Relaxed structures from a DFT study of Pb on Y's site in YAl3N4 (Cm)

They can include metastable forms and reference structures, such as a clean host or a free molecule. Learned potentials proposed many of the starting structures, and made any amorphous part.

A periodic cell (Al27N36PbY8, charge +1), relaxed in r2SCAN with forces of up to 0.15 eV/Å left:
72
Lattice="0 -9.8123 0 9.1326 0 5.0285 -8.6343 -4.9061 5.0669" pbc="T T T"
N 0.152 -8.241 1.34
N 0.155 -4.907 1.319
N 0.153 -1.569 1.339
Al 1.89 -8.198 2.086
Al 1.859 -4.905 2.075
Al 1.891 -1.612 2.086
Al -1.333 -4.906 2.431
Al -1.36 -8.196 2.455
Al -1.36 -1.615 2.453
N -1.222 -9.813 3.443
N 4.721 -8.185 3.435
N -1.197 -6.553 3.406
N 4.717 -4.907 3.418
N -1.194 -3.258 3.404
N 4.721 -1.629 3.432
N 1.295 -8.18 3.935
N 1.288 -4.905 3.94
N 1.296 -1.631 3.937
N -4.638 -9.809 3.963
N -4.636 -6.531 3.976
N -4.633 -3.276 3.975
Al 0.412 -6.543 4.444
Al 0.413 -3.266 4.444
Al -5.518 -11.447 4.479
Al 0.4 -9.812 4.461
Al -5.52 -8.174 4.479
Al 6.311 -8.143 4.469
Al -5.5 -4.904 4.525
Al 6.326 -4.905 4.453
Al 6.312 -1.668 4.467
Y 3.215 -8.162 5.046
Y -2.689 -6.537 5.04
Y 3.216 -4.904 5.028
Y -2.686 -3.274 5.039
Y 3.219 -1.648 5.047
Y -8.622 -11.461 5.06
Y -2.713 -9.815 5.06
Y -8.623 -8.162 5.061
N -2.565 -11.461 6.395
N 3.35 -9.81 6.38
N -2.565 -8.167 6.394
N 3.346 -6.522 6.406
N -2.552 -4.906 6.406
N 3.345 -3.289 6.407
N -5.824 -11.457 6.52
N 0.104 -9.811 6.505
N -5.824 -8.166 6.521
N 6.025 -8.175 6.49
N 0.111 -6.541 6.506
N -5.785 -4.905 6.536
N 6.025 -4.904 6.494
N 0.11 -3.27 6.507
N 6.025 -1.632 6.487
Al -0.862 -11.443 7.135
Al 5.052 -9.809 7.124
Al -0.861 -8.18 7.133
Al 5.059 -6.528 7.132
Al -0.839 -4.905 7.095
Al 5.059 -3.281 7.132
Al -4.044 -11.454 7.505
Al 1.87 -9.812 7.492
Al -4.044 -8.173 7.505
Al 1.858 -6.567 7.49
Al -4.039 -4.907 7.507
Al 1.856 -3.245 7.49
N 1.996 -11.445 8.481
N 1.994 -8.18 8.481
N 1.973 -4.906 8.526
N -1.417 -11.446 9.01
N -1.416 -8.176 9.009
N -1.414 -4.905 8.993
Pb 0.46 -4.904 10.06

A periodic cell (Al27N36PbY8, charge -1), relaxed in r2SCAN with forces of up to 0.11 eV/Å left:
72
Lattice="0 -9.8123 0 9.1326 0 5.0285 -8.6343 -4.9061 5.0669" pbc="T T T"
Y 0.016 -6.624 0.016
Y 0.014 -3.191 0.017
N 0.135 -4.909 1.289
N 0.215 -8.222 1.418
N 0.222 -1.607 1.43
Al 1.925 -8.226 2.11
Al 1.832 -4.907 2.057
Al 1.931 -1.593 2.114
Al -1.325 -4.908 2.432
Al -1.309 -8.2 2.461
Al -1.307 -1.617 2.463
N 4.619 -8.093 3.445
N -1.192 -6.544 3.414
N 4.717 -4.908 3.424
N -1.19 -3.274 3.418
N 4.621 -1.721 3.446
N -1.226 -9.815 3.478
N 6.713 -9.809 3.712
N 1.284 -4.907 3.939
N -4.633 -13.064 3.971
N 1.28 -11.443 3.998
N -4.626 -9.81 3.977
N 1.28 -8.185 3.991
N -4.635 -6.556 3.971
Al 6.246 -8.143 4.448
Al 6.248 -1.666 4.45
Al -5.522 -11.442 4.483
Al 0.394 -9.814 4.496
Al -5.523 -8.181 4.484
Al 0.401 -6.542 4.468
Al 6.331 -4.905 4.46
Al 0.402 -3.272 4.47
Al -5.494 -4.905 4.56
Pb 8.967 -0.012 4.949
Y -2.705 -13.051 5.014
Y -2.704 -6.574 5.01
Y 3.219 -4.903 5.025
Y 3.188 -11.445 5.081
Y -2.713 -9.812 5.089
Y 3.185 -8.175 5.078
N -2.579 -4.908 6.261
N -2.564 -11.455 6.425
N 3.367 -9.809 6.423
N -2.564 -8.169 6.423
N 3.353 -6.522 6.395
N 3.356 -3.287 6.398
N -5.824 -11.436 6.505
N 0.098 -9.811 6.54
N -5.82 -8.191 6.507
N 6.033 -8.171 6.51
N 0.1 -6.527 6.532
N 6.023 -4.905 6.506
N 0.101 -3.284 6.536
N 6.036 -1.638 6.509
N -5.719 -4.907 6.581
Al 5.077 -9.81 7.137
Al 5.055 -6.535 7.135
Al -0.925 -4.906 7.113
Al 5.057 -3.274 7.136
Al -0.863 -11.457 7.166
Al -0.863 -8.165 7.165
Al -4.078 -11.43 7.5
Al 1.87 -9.811 7.522
Al -4.074 -8.197 7.501
Al 1.887 -6.518 7.531
Al 1.886 -3.291 7.531
Al -3.831 -4.906 7.638
N 1.999 -11.449 8.485
N 1.999 -8.173 8.487
N 2.099 -4.903 8.506
N -1.428 -11.451 9.032
N -1.43 -8.17 9.031

A periodic cell (Al27N36PbY8, atomic moments summing to 0.7 μB), relaxed in r2SCAN with forces of up to 0.32 eV/Å left:
72
Lattice="0 -9.8123 0 9.1326 0 5.0285 -8.6343 -4.9061 5.0669" pbc="T T T"
Y 0.007 -6.602 0.009
Y 0.006 -3.217 0.01
N 0.14 -4.909 1.305
N 0.163 -8.227 1.393
N 0.163 -1.594 1.4
Al 1.881 -8.207 2.1
Al 1.839 -4.907 2.073
Al 1.882 -1.61 2.103
Al -1.332 -4.907 2.438
Al -1.347 -8.197 2.464
Al -1.348 -1.615 2.467
N 4.687 -8.166 3.436
N -1.207 -6.545 3.423
N 4.706 -4.907 3.434
N -1.204 -3.268 3.424
N 4.687 -1.647 3.435
N -1.234 -9.812 3.472
N 1.279 -4.907 3.946
N -4.643 -9.811 3.975
N 1.289 -8.184 3.97
N -4.63 -6.547 3.981
N -4.628 -3.263 3.981
N 1.287 -1.631 3.975
Al -5.526 -11.448 4.488
Al 0.391 -9.813 4.484
Al -5.526 -8.176 4.488
Al 6.291 -8.155 4.468
Al 0.4 -6.546 4.46
Al -5.5 -4.905 4.52
Al 6.323 -4.907 4.465
Al 0.402 -3.268 4.461
Al 6.292 -1.655 4.467
Y -2.697 -13.075 5.049
Y -2.699 -6.551 5.048
Y 3.204 -4.906 5.043
Y 3.209 -11.446 5.061
Y -2.727 -9.813 5.08
Y 3.208 -8.176 5.058
N -2.571 -11.455 6.417
N 3.351 -9.81 6.404
N -2.571 -8.172 6.416
N 3.354 -6.535 6.394
N -2.575 -4.908 6.38
N 3.355 -3.276 6.396
N -5.827 -11.452 6.527
N 0.095 -9.812 6.529
N -5.827 -8.174 6.527
N 6.022 -8.175 6.507
N 0.099 -6.537 6.518
N -5.774 -4.909 6.549
N 6.021 -4.904 6.506
N 0.099 -3.276 6.521
N 6.023 -1.634 6.505
Al 5.055 -9.81 7.136
Al 5.056 -6.535 7.138
Al -0.878 -4.906 7.127
Al 5.056 -3.274 7.139
Al -0.869 -11.449 7.155
Al -0.869 -8.175 7.155
Al -4.062 -11.447 7.515
Al 1.867 -9.811 7.511
Al -4.062 -8.179 7.515
Al 1.871 -6.548 7.501
Al -4.025 -4.906 7.526
Al 1.87 -3.263 7.502
N 1.995 -11.448 8.486
N 1.995 -8.175 8.486
N 2.068 -4.904 8.463
N -1.43 -11.449 9.026
N -1.431 -8.174 9.027
N -1.564 -4.904 8.956
Pb 0.442 -4.908 10.046

A periodic cell (Al27N36PbY8, charge -1), relaxed in r2SCAN with forces of up to 0.28 eV/Å left:
72
Lattice="0 -9.8123 0 9.1326 0 5.0285 -8.6343 -4.9061 5.0669" pbc="T T T"
Y 0.015 -3.222 0.026
N 0.163 -8.347 1.308
N 0.139 -4.97 1.286
N 0.226 -1.774 1.551
Al 1.869 -8.263 2.065
Al 1.835 -4.923 2.056
Al 1.927 -1.649 2.139
Al -1.315 -8.245 2.428
Al -1.32 -4.938 2.429
Al -1.323 -1.664 2.489
N 4.645 -8.126 3.435
N -1.188 -6.59 3.391
N 4.712 -4.904 3.433
N 4.681 -1.665 3.421
N -1.223 -9.844 3.478
N -1.216 -3.328 3.458
N 1.269 -8.202 3.938
N 1.286 -4.919 3.935
N -4.617 -13.055 3.971
N 1.32 -11.455 4.044
N -4.628 -9.805 3.975
N -4.617 -6.546 3.972
Al 6.271 -8.14 4.45
Al 0.402 -6.555 4.447
Al 6.304 -1.626 4.441
Al -5.52 -11.438 4.477
Al 0.401 -9.833 4.491
Al -5.515 -8.171 4.487
Al -5.497 -4.895 4.511
Al 6.334 -4.897 4.462
Al 0.405 -3.279 4.471
Y -2.708 -13.049 5.05
Y 3.174 -8.165 5.049
Y -2.679 -6.55 5.017
Y 3.212 -4.889 5.038
Y -8.618 -11.568 5.058
Y 3.245 -11.42 5.071
Y -2.715 -9.804 5.081
N -2.58 -4.904 6.324
N -2.567 -11.432 6.43
N 3.37 -9.781 6.411
N -2.554 -8.158 6.408
N 3.362 -6.53 6.378
N 3.382 -3.255 6.379
N -5.839 -11.468 6.504
N 0.106 -9.795 6.534
N -5.787 -8.208 6.52
N 6.031 -8.174 6.505
N 0.103 -6.522 6.51
N 6.028 -4.906 6.505
N 0.102 -3.267 6.525
N 6.04 -1.631 6.506
N -5.737 -4.93 6.558
Al 5.075 -9.8 7.135
Al 5.061 -6.54 7.128
Al -0.902 -4.884 7.127
Al 5.073 -3.269 7.134
Al -0.86 -11.435 7.16
Al -0.856 -8.156 7.158
Al -4.08 -11.434 7.506
Al 1.879 -9.789 7.515
Al -4.045 -8.186 7.507
Al 1.888 -6.506 7.518
Al 1.897 -3.251 7.494
Al -3.963 -4.897 7.552
N 2.126 -4.852 8.43
N 2.007 -11.428 8.47
N 2.012 -8.154 8.487
N -1.702 -14.663 8.881
N -1.425 -11.436 9.025
N -1.435 -8.164 9.023
Pb 0.418 -5.111 10.002

A periodic cell (Al54N72PbY17, charge +1), relaxed in r2SCAN with forces of up to 0.10 eV/Å left:
144
Lattice="-6.4205 -3.2708 -10.0826 -5.9223 -11.4476 0.0128 -11.8446 6.5415 0.0256" pbc="T T T"
Y -12.337 -11.472 -10.068
Y -12.337 -8.184 -10.066
Y -18.249 -6.531 -10.052
Y -18.255 -3.263 -10.05
Y -18.256 0.025 -10.053
Y -18.253 -9.81 -10.048
N -12.18 -13.153 -8.718
N -12.185 -9.835 -8.731
N -18.099 -8.17 -8.705
N -12.19 -6.547 -8.723
N -18.112 -4.897 -8.703
N -12.194 -3.273 -8.726
N -18.108 -1.611 -8.712
N -12.188 -0.005 -8.721
N -18.103 1.706 -8.705
N -15.44 -9.814 -8.6
N -21.325 -8.175 -8.564
N -9.522 -8.179 -8.614
N -15.442 -6.538 -8.601
N -21.37 -4.917 -8.582
N -9.517 -4.905 -8.624
N -15.446 -3.264 -8.602
N -9.515 -1.64 -8.625
N -15.448 0.014 -8.599
Al -10.482 -9.817 -7.985
Al -16.395 -8.174 -7.968
Al -10.489 -6.549 -7.983
Al -16.403 -4.901 -7.97
Al -10.495 -3.272 -7.984
Al -16.401 -1.628 -7.97
Al -10.485 0.003 -7.983
Al -16.364 1.661 -7.962
Al -22.286 -6.564 -7.95
Al -13.672 -9.821 -7.623
Al -19.565 -8.175 -7.583
Al -13.676 -6.546 -7.616
Al -19.592 -4.902 -7.595
Al -7.775 -4.884 -7.622
Al -13.677 -3.272 -7.615
Al -7.775 -1.659 -7.623
Al -19.597 -1.627 -7.608
Al -13.668 0 -7.61
N -13.539 -11.471 -6.654
N -7.615 -6.52 -6.666
N -13.55 -8.187 -6.632
N -19.469 -6.536 -6.603
N -13.551 -4.91 -6.631
N -19.472 -3.259 -6.615
N -7.639 -3.272 -6.631
N -13.554 -1.636 -6.628
N -13.541 1.633 -6.622
N -11.05 -9.815 -6.118
N -16.965 -8.175 -6.095
N -11.044 -6.541 -6.113
N -16.972 -4.901 -6.098
N -11.054 -3.272 -6.119
N -16.965 -1.629 -6.1
N -5.122 -1.638 -6.14
N -11.043 -0.003 -6.113
N -16.964 1.641 -6.114
Al -11.933 -11.451 -5.613
Al -11.935 -8.177 -5.603
Al -17.852 -6.539 -5.589
Al -11.941 -4.909 -5.6
Al -17.854 -3.262 -5.596
Al -6.017 -3.271 -5.614
Al -11.939 -1.636 -5.6
Al -17.853 0.007 -5.596
Al -11.93 1.634 -5.593
Y -9.127 -9.815 -5.027
Y -15.036 -8.159 -5.008
Y -9.107 -6.544 -5.036
Y -15.041 -4.904 -5.015
Y -9.135 -3.27 -5.017
Y -15.036 -1.65 -5.004
Y -3.204 -1.633 -5.032
Y -9.11 0.005 -5.038
Y -15.038 1.631 -5.009
N -8.975 -11.447 -3.663
N -8.982 -8.178 -3.684
N -8.986 -4.914 -3.681
N -8.988 -1.625 -3.683
N -14.907 -0.007 -3.664
N -8.987 1.64 -3.686
N -14.901 3.271 -3.665
N -12.242 -8.173 -3.557
N -14.922 -6.525 -3.639
N -6.314 -6.54 -3.577
N -12.243 -4.907 -3.555
N -14.921 -3.287 -3.637
N -6.312 -3.268 -3.574
N -12.244 -1.641 -3.557
N -6.314 0.001 -3.58
N -12.236 1.634 -3.554
N -18.153 -6.538 -3.533
N -18.153 -3.272 -3.537
Al -7.279 -8.171 -2.943
Al -13.204 -6.535 -2.918
Al -19.106 -4.905 -2.95
Al -7.28 -4.905 -2.943
Al -13.202 -3.277 -2.917
Al -7.284 -1.634 -2.945
Al -13.199 -0.004 -2.926
Al -7.282 1.64 -2.944
Al -13.198 3.264 -2.925
Al -10.469 -8.175 -2.576
Al -16.407 -6.568 -2.554
Al -10.471 -4.912 -2.572
Al -4.544 -3.271 -2.588
Al -16.407 -3.244 -2.555
Al -10.472 -1.635 -2.573
Al -16.391 0.004 -2.56
Al -4.557 0.001 -2.592
Al -10.468 1.629 -2.573
N -10.336 -9.818 -1.585
N -10.344 -6.546 -1.585
N -4.421 -4.904 -1.599
N -10.345 -3.274 -1.592
N -16.27 -1.628 -1.564
N -4.414 -1.629 -1.597
N -10.347 -0.002 -1.587
N -10.349 3.264 -1.579
N -16.288 -4.905 -1.52
N -7.838 -8.174 -1.072
N -7.841 -4.905 -1.075
N -7.845 -1.634 -1.079
N -13.763 -0.003 -1.056
N -1.909 0 -1.096
N -7.847 1.64 -1.077
N -13.759 3.268 -1.054
N -13.77 -6.531 -1.045
N -13.769 -3.277 -1.044
Al -8.731 -6.536 -0.559
Al -8.731 -3.27 -0.564
Al -2.822 -1.668 -0.56
Al -8.731 0.001 -0.563
Al -8.729 3.273 -0.556
Al -8.744 -9.779 -0.549
Al -14.63 -4.904 -0.491
Al -14.649 -1.634 -0.54
Al -14.652 1.63 -0.544
Y -5.925 -1.64 0.012
Pb -0.036 0 -0.027
Y -5.924 1.634 0.01

A periodic cell (Al54N72PbY17, charge -1), relaxed in r2SCAN with forces of up to 0.16 eV/Å left:
144
Lattice="-6.4205 -3.2708 -10.0826 -5.9223 -11.4476 0.0128 -11.8446 6.5415 0.0256" pbc="T T T"
Y -12.384 -1.636 -10.065
Y -18.21 -9.818 -10.025
Y -18.23 -6.526 -10.022
Y -18.256 -3.237 -10.034
Y -18.232 0.098 -10.014
N -12.176 -9.87 -8.777
N -12.145 -13.216 -8.734
N -18.075 -8.172 -8.691
N -12.176 -6.557 -8.735
N -18.093 -4.878 -8.683
N -12.173 -3.292 -8.74
N -18.092 -1.595 -8.703
N -12.146 -0.019 -8.7
N -15.441 -9.805 -8.619
N -9.51 -8.188 -8.601
N -15.431 -6.526 -8.604
N -21.347 -4.929 -8.576
N -9.482 -4.925 -8.583
N -15.424 -3.26 -8.593
N -9.503 -1.648 -8.604
N -15.38 -0.006 -8.577
N -21.262 -8.19 -8.538
N -18.002 1.616 -8.542
Al -10.487 -9.838 -8.005
Al -16.376 -8.169 -7.961
Al -22.294 -6.606 -7.963
Al -10.476 -6.554 -7.982
Al -16.387 -4.888 -7.954
Al -10.474 -3.285 -7.994
Al -16.387 -1.617 -7.962
Al -10.445 -0.009 -7.949
Al -16.306 1.642 -7.904
Al -13.664 -9.839 -7.663
Al -19.536 -8.178 -7.565
Al -13.664 -6.55 -7.629
Al -19.577 -4.903 -7.577
Al -7.706 -4.904 -7.579
Al -13.644 -3.276 -7.606
Al -7.724 -1.691 -7.647
Al -19.569 -1.624 -7.584
Al -13.627 -0.007 -7.594
N -13.561 -11.48 -6.736
N -13.55 -8.201 -6.669
N -19.445 -6.537 -6.584
N -7.602 -6.544 -6.602
N -13.544 -4.922 -6.63
N -19.459 -3.259 -6.596
N -7.615 -3.28 -6.607
N -13.51 -1.645 -6.618
N -13.498 1.623 -6.606
N -11.08 -9.823 -6.157
N -5.138 -1.647 -6.15
N -16.957 -8.163 -6.087
N -11.042 -6.554 -6.117
N -16.953 -4.895 -6.078
N -11.052 -3.284 -6.128
N -16.952 -1.634 -6.085
N -10.99 -0.002 -6.08
N -16.901 1.637 -6.014
Al -11.983 -11.463 -5.637
Al -11.948 -8.189 -5.628
Al -17.843 -6.529 -5.555
Al -11.931 -4.916 -5.604
Al -17.846 -3.261 -5.565
Al -5.999 -3.279 -5.592
Al -11.899 -1.629 -5.583
Al -17.826 0.008 -5.554
Al -11.886 1.629 -5.571
Y -9.171 -9.792 -5.061
Y -3.231 -1.641 -5.057
Y -15.025 -8.146 -5.02
Y -9.116 -6.543 -5.014
Y -15.024 -4.888 -4.994
Y -9.135 -3.286 -5.033
Y -15.016 -1.615 -5.012
Y -9.009 0.004 -4.993
Y -14.967 1.656 -4.961
N -8.928 -11.43 -3.776
N -6.628 0.003 -3.797
N -8.984 -8.189 -3.667
N -14.889 -6.526 -3.653
N -8.983 -4.913 -3.671
N -14.877 -3.243 -3.665
N -9.054 -1.672 -3.687
N -9.055 1.689 -3.687
N -12.25 -8.175 -3.592
N -12.229 -4.901 -3.563
N -6.324 -3.263 -3.567
N -12.244 -1.626 -3.55
N -14.896 0.001 -3.642
N -14.895 3.312 -3.629
N -18.125 -6.52 -3.503
N -6.312 -6.545 -3.546
N -18.122 -3.262 -3.505
N -12.257 1.655 -3.538
Al -7.317 -1.605 -2.993
Al -7.313 1.615 -2.992
Al -7.278 -8.181 -2.926
Al -13.185 -6.54 -2.919
Al -19.096 -4.887 -2.941
Al -7.276 -4.897 -2.942
Al -13.182 -3.261 -2.911
Al -13.193 0.006 -2.902
Al -13.193 3.303 -2.887
Al -10.497 -8.158 -2.589
Al -10.471 -4.897 -2.571
Al -4.563 -3.268 -2.585
Al -10.499 -1.63 -2.573
Al -10.495 1.663 -2.56
Al -16.355 -6.518 -2.52
Al -16.339 -3.259 -2.532
Al -16.382 -0.001 -2.541
Al -3.983 0.021 -2.25
N -10.392 -9.727 -1.555
N -10.34 -6.528 -1.597
N -16.11 -4.876 -1.575
N -4.41 -4.902 -1.598
N -10.358 -3.269 -1.581
N -4.439 -1.682 -1.562
N -16.236 -1.626 -1.554
N -10.37 0.01 -1.586
N -10.332 3.29 -1.555
N -2.35 0.041 -1.251
N -7.835 -8.158 -1.055
N -7.841 -4.887 -1.077
N -7.873 -1.62 -1.106
N -7.863 1.627 -1.104
N -13.71 -6.558 -1.041
N -13.717 -3.25 -1.039
N -13.756 0.008 -1.04
N -13.751 3.27 -1.022
Al -8.721 -6.526 -0.566
Al -8.736 -3.259 -0.58
Al -8.748 0.007 -0.582
Al -8.71 3.271 -0.558
Al -8.781 -9.728 -0.497
Al -14.588 -4.904 -0.499
Al -2.828 -1.681 -0.504
Al -14.627 -1.632 -0.527
Al -14.641 1.641 -0.533
Pb -11.946 6.405 -0.077
Y -5.898 -8.287 0.011
Y -5.91 -4.938 0.004
Y -5.962 -1.652 -0.005

A periodic cell (Al27N36PbY8, net moment 1 μB), relaxed in HSE06:
72
Lattice="0 -9.8123 0 9.1326 0 5.0285 -8.6343 -4.9061 5.0669" pbc="T T T"
Y 0.007 -6.594 0.007
Y 0.006 -3.22 0.008
N 0.137 -4.908 1.301
N 0.159 -8.227 1.382
N 0.162 -1.596 1.392
Al 1.878 -8.205 2.1
Al 1.837 -4.906 2.072
Al 1.882 -1.61 2.104
Al -1.331 -4.909 2.437
Al -1.347 -8.2 2.465
Al -1.347 -1.617 2.467
N 4.68 -8.167 3.439
N -1.207 -6.548 3.424
N 4.702 -4.909 3.437
N -1.205 -3.27 3.426
N 4.68 -1.65 3.439
N -1.235 -9.815 3.476
N 7.066 -9.808 3.893
N 1.284 -4.906 3.946
N -4.638 -9.81 3.979
N 1.289 -8.183 3.969
N -4.622 -6.545 3.985
N -4.621 -3.262 3.985
N 1.289 -1.63 3.974
Al -5.525 -11.447 4.486
Al 0.39 -9.812 4.486
Al -5.525 -8.175 4.487
Al 6.286 -8.153 4.467
Al 0.401 -6.543 4.46
Al -5.496 -4.904 4.522
Al 6.32 -4.905 4.465
Al 0.402 -3.268 4.461
Al 6.287 -1.655 4.466
Y -2.691 -6.55 5.049
Y 3.209 -4.905 5.044
Y -2.691 -3.264 5.05
Y 3.208 -11.445 5.06
Y -2.723 -9.813 5.081
Y 3.205 -8.176 5.058
N -2.572 -11.456 6.411
N 3.351 -9.811 6.398
N -2.572 -8.171 6.41
N 3.352 -6.537 6.391
N -2.578 -4.908 6.378
N 3.354 -3.274 6.392
N -5.831 -11.451 6.525
N 0.095 -9.811 6.53
N -5.829 -8.174 6.526
N 6.019 -8.175 6.508
N 0.097 -6.536 6.519
N 6.019 -4.905 6.508
N 0.098 -3.274 6.522
N 6.021 -1.634 6.505
N -5.777 -4.907 6.553
Al 5.055 -9.81 7.138
Al 5.056 -6.535 7.139
Al -0.879 -4.905 7.129
Al 5.057 -3.274 7.139
Al -0.868 -11.448 7.155
Al -0.868 -8.174 7.155
Al -4.06 -11.449 7.514
Al 1.871 -9.813 7.512
Al -4.059 -8.181 7.514
Al 1.873 -6.551 7.504
Al -4.028 -4.908 7.527
Al 1.873 -3.263 7.503
N 1.993 -11.449 8.492
N 1.993 -8.178 8.493
N 2.076 -4.905 8.466
N -1.428 -11.446 9.027
N -1.429 -8.173 9.028
Pb 0.443 -4.915 10.03

A periodic cell (Al27N36PbY8, net moment 1 μB), relaxed in DD-RSH-CAM:
72
Lattice="0 -9.8123 0 9.1326 0 5.0285 -8.6343 -4.9061 5.0669" pbc="T T T"
Y 0.006 -6.594 0.005
Y 0.006 -3.22 0.006
N 0.136 -4.908 1.3
N 0.157 -8.228 1.377
N 0.16 -1.595 1.388
Al 1.873 -8.205 2.098
Al 1.833 -4.906 2.072
Al 1.877 -1.61 2.102
Al -1.328 -4.909 2.438
Al -1.343 -8.201 2.465
Al -1.344 -1.617 2.468
N 4.684 -8.166 3.441
N -1.205 -6.549 3.425
N 4.704 -4.909 3.438
N -1.203 -3.269 3.428
N 4.684 -1.65 3.44
N -1.231 -9.815 3.475
N 7.067 -9.808 3.897
N 1.284 -4.906 3.946
N -4.637 -9.81 3.979
N 1.289 -8.184 3.967
N -4.622 -6.545 3.986
N -4.62 -3.261 3.985
N 1.289 -1.629 3.973
Al -5.524 -11.446 4.484
Al 0.39 -9.812 4.483
Al -5.524 -8.175 4.485
Al 6.287 -8.152 4.465
Al 0.401 -6.543 4.456
Al -5.495 -4.904 4.52
Al 6.319 -4.904 4.463
Al 0.401 -3.268 4.457
Al 6.288 -1.655 4.464
Y -2.69 -6.55 5.049
Y 3.208 -4.905 5.044
Y 3.208 -11.446 5.059
Y -2.722 -9.814 5.079
Y 3.205 -8.176 5.057
Y -2.691 -3.264 5.051
N -2.574 -11.455 6.409
N 3.349 -9.811 6.395
N -2.574 -8.172 6.408
N 3.351 -6.538 6.39
N -2.578 -4.908 6.379
N 3.352 -3.273 6.391
N -5.833 -11.451 6.528
N 0.094 -9.811 6.534
N -5.831 -8.174 6.53
N 6.017 -8.175 6.512
N 0.095 -6.536 6.522
N 6.016 -4.905 6.512
N 0.096 -3.274 6.526
N 6.019 -1.634 6.51
N -5.778 -4.907 6.557
Al 5.051 -9.81 7.137
Al 5.052 -6.535 7.14
Al -0.881 -4.905 7.131
Al 5.053 -3.274 7.14
Al -0.873 -11.448 7.155
Al -0.873 -8.174 7.155
Al -4.056 -11.449 7.515
Al 1.875 -9.813 7.512
Al -4.055 -8.181 7.515
Al 1.876 -6.551 7.506
Al -4.025 -4.908 7.529
Al 1.877 -3.262 7.505
N 1.996 -11.448 8.493
N 1.996 -8.179 8.494
N 2.082 -4.905 8.467
N -1.429 -11.446 9.027
N -1.43 -8.174 9.028
Pb 0.446 -4.916 10.029

A periodic cell (Al27N36PbY8, charge +1), relaxed in HSE06:
72
Lattice="0 -9.8123 0 9.1326 0 5.0285 -8.6343 -4.9061 5.0669" pbc="T T T"
N 0.15 -8.244 1.324
N 0.152 -4.907 1.313
N 0.151 -1.567 1.324
Al 1.888 -8.197 2.083
Al 1.857 -4.905 2.074
Al 1.889 -1.612 2.083
Al -1.331 -4.907 2.43
Al -1.357 -1.615 2.449
Al -1.357 -8.198 2.451
N -1.222 -9.813 3.444
N 4.718 -8.185 3.441
N -1.201 -6.555 3.409
N 4.712 -4.908 3.424
N -1.198 -3.258 3.407
N 4.719 -1.631 3.439
N 1.299 -8.179 3.934
N 1.292 -4.904 3.941
N 1.3 -1.63 3.936
N -4.632 -9.809 3.965
N -4.632 -6.529 3.978
N -4.63 -3.276 3.977
Al 0.41 -6.542 4.442
Al 0.412 -3.265 4.441
Al -5.518 -11.446 4.478
Al 0.401 -9.811 4.46
Al -5.52 -8.174 4.478
Al 6.313 -8.142 4.469
Al -5.502 -4.903 4.527
Al 6.325 -4.904 4.453
Al 6.314 -1.666 4.468
Y 3.215 -8.165 5.047
Y -2.69 -6.539 5.041
Y 3.215 -4.905 5.032
Y -2.687 -3.274 5.039
Y 3.218 -1.645 5.047
Y -8.622 -11.462 5.059
Y -2.71 -9.814 5.059
Y -8.622 -8.162 5.06
N -2.567 -11.46 6.388
N 3.349 -9.811 6.373
N -2.567 -8.168 6.388
N 3.34 -6.523 6.401
N -2.553 -4.907 6.399
N 3.34 -3.288 6.401
N -5.825 -11.456 6.521
N 0.104 -9.811 6.505
N -5.825 -8.165 6.521
N 6.024 -8.174 6.49
N 0.11 -6.539 6.507
N -5.783 -4.904 6.539
N 6.024 -4.904 6.495
N 0.11 -3.27 6.508
N 6.024 -1.633 6.487
Al -0.862 -11.444 7.133
Al 5.051 -9.809 7.123
Al -0.862 -8.179 7.133
Al 5.055 -6.527 7.131
Al -0.84 -4.904 7.097
Al 5.056 -3.281 7.131
Al -4.04 -11.454 7.506
Al 1.873 -9.813 7.491
Al -4.041 -8.174 7.506
Al 1.858 -6.567 7.493
Al -4.033 -4.907 7.51
Al 1.858 -3.248 7.493
N 1.993 -11.445 8.485
N 1.992 -8.181 8.485
N 1.962 -4.907 8.542
N -1.412 -11.444 9.011
N -1.411 -8.175 9.011
N -1.399 -4.903 9.003
Pb 0.46 -4.905 10.064

A periodic cell (Al27N36PbY8, charge -1), relaxed in HSE06 with forces of up to 0.25 eV/Å left:
72
Lattice="0 -9.8123 0 9.1326 0 5.0285 -8.6343 -4.9061 5.0669" pbc="T T T"
Y 0.02 -6.618 0.015
Y 0.018 -3.196 0.016
N 0.133 -4.909 1.286
N 0.21 -8.219 1.406
N 0.219 -1.609 1.42
Al 1.921 -8.226 2.103
Al 1.833 -4.906 2.054
Al 1.928 -1.589 2.109
Al -1.324 -4.91 2.433
Al -1.307 -8.202 2.46
Al -1.304 -1.62 2.463
N 4.614 -8.094 3.449
N -1.196 -6.547 3.419
N 4.714 -4.91 3.43
N -1.194 -3.276 3.424
N -1.23 -9.817 3.481
N 4.617 -1.724 3.45
N 6.7 -9.806 3.705
N 1.289 -4.904 3.939
N -4.628 -13.064 3.972
N 1.285 -11.44 3.996
N -4.624 -9.809 3.98
N 1.284 -8.183 3.988
N -4.63 -6.554 3.974
Al 6.244 -8.14 4.448
Al 6.247 -1.664 4.449
Al -5.523 -11.442 4.485
Al 0.393 -9.812 4.493
Al -5.524 -8.179 4.486
Al 0.402 -6.54 4.466
Al 6.331 -4.904 4.461
Al 0.403 -3.269 4.469
Al -5.496 -4.904 4.564
Y -2.703 -13.05 5.016
Y -2.702 -6.574 5.013
Y 3.22 -4.904 5.029
Pb 8.99 -0.013 4.954
Y 3.188 -11.446 5.082
Y -2.712 -9.814 5.088
Y 3.184 -8.173 5.078
N -2.582 -4.908 6.259
N -2.566 -11.456 6.418
N 3.365 -9.809 6.416
N -2.565 -8.17 6.416
N 3.348 -6.523 6.391
N 3.353 -3.287 6.393
N -5.823 -11.436 6.508
N 0.098 -9.81 6.538
N -5.82 -8.19 6.51
N 6.031 -8.171 6.512
N 0.099 -6.526 6.532
N 6.021 -4.905 6.509
N 0.102 -3.282 6.537
N 6.036 -1.637 6.51
N -5.72 -4.906 6.582
Al 5.075 -9.81 7.137
Al 5.053 -6.535 7.135
Al -0.925 -4.904 7.113
Al 5.056 -3.273 7.135
Al -0.863 -11.456 7.163
Al -0.863 -8.165 7.163
Al -4.075 -11.431 7.501
Al 1.872 -9.813 7.522
Al -4.071 -8.2 7.502
Al 1.886 -6.519 7.536
Al 1.888 -3.296 7.534
Al -3.83 -4.909 7.64
N 1.998 -11.451 8.489
N 1.997 -8.177 8.491
N 2.099 -4.905 8.515
N -1.423 -11.449 9.032
N -1.425 -8.169 9.031
